Crystal	Space group	System	Theory	E_surf [J/m2]
thortveitite-type Ge2In2O7	-	(110) surface, outermost layer 2 O, subsurface In	r2SCAN meta-GGA	1.04
zircon-type O4TmV	-	(110) surface, outermost layer 2 O, subsurface TmV	r2SCAN meta-GGA	0.97
C2Cr6N	P-31m	(0001) surface, outermost layer half a layer of N, subsurface 2 Cr	r2SCAN meta-GGA	2.42
Heusler Rh2MnGe	Fm-3m	(100) surface, ending in half a plane of MnGe over 2 Rh	r2SCAN meta-GGA	1.92
antiperovskite OPbSr3	Pm-3m	(110) surface, outermost layer half a layer of Sr, subsurface SrPbO	r2SCAN+rVV10	0.83
GaAlS3	Cc	(010) surface, ending in GaAlS3 over GaAlS3	r2SCAN meta-GGA	0.49
rhombohedral Cl3CsGe	-	(11-20) surface, outermost layer Cl, subsurface CsGeCl	r2SCAN+rVV10	0.16
Bi4O12Ti3	Pc	(010) surface, outermost layer O, subsurface 3 O	r2SCAN meta-GGA	0.94
O6ThTi2	C2/c	(31-1) surface, outermost layer 2 O, subsurface O	r2SCAN meta-GGA	0.98
PtRu5	P-62m	(10-10) surface, outermost layer half a layer of RuPt, subsurface 2 Ru	r2SCAN meta-GGA	3.29
Ca3Ga2Ge4O14	C2	(100) surface, outermost layer O, subsurface Ca	r2SCAN meta-GGA	0.93
K2O19Si8Zn2	C2	(20-1) surface, outermost layer O, subsurface Zn and O	r2SCAN meta-GGA	1.29